Computed values

Calculations on Hf-site Sn paired with Hf-site Ta (Sn_Hf–Ta_Hf) in monoclinic HfO₂ with DFT-HSE06 (remark: some electrons of Sn_Hf–Ta_Hf(-3) may be the host's own; shallow levels aren't counted) yield a lowest charge at which the defect is stable of -3 e.